{"compound": "tetragonal KRbCa₂AsSb", "space_group": "P4mm", "method": "r2SCAN+D4", "remark": "without LO-TO splitting", "highest zone-center phonon [cm⁻¹]": 215}